Calculated properties

TiMnRuSn(1 1 0) slab (space group F-43m), 4.3 Å slab; PBEsol (remark: doubtful); magnetization M 0.7 μB per atom
Pt2S2SeTe (space group P2/m), v_{Se}[0], 24-atom host supercell, chemical potentials taken from the elemental phases; optB88-vdW (remark: doubtful: it includes the strain energy of another functional's geometry); defect formation energy 1.7 eV
La2Au4Ag3, (001) surface slab, ~7 Å thick, indexed on the ordered crystal's axes, outermost Au replaced by Zn; PBEsol; average nearest-neighbor distance 2.820 Å; thickness excluding van der Waals radii 4.472 Å; distance from a substituted site to the nearest host atom in the film 2.727 Å
Sr5S4Se (space group C2/m); PBEsol; ΔEf -2.2 eV per atom
Ta2VRu5 (space group Pbam), neutral V vacancy, 32-atom cell; PBEsol; density of states N(E) averaged over approximately EF ± 0.4 eV 0.686 states/eV per atom
HfCo6Zn5, (010) surface slab, ~12 Å slab cut parallel to {110} of the cubic parent structure, with Hg occupying the outermost Zn sites; HSE06 (remark: doubtful); WF 4.5 eV
Sr2Au3Ga6(10-10) slab (space group P-62m), 20.3 Å slab; AM05 (remark: doubtful: it includes the strain energy of another functional's geometry); surface energy γ 0.9 J m-2
W3MoS6Se2 (space group Imm2); GW (G0W0@r²SCAN); calculated largest gap near EF 1.274 eV; calculated HOMO-LUMO energy gap ΔEHL 1.274 eV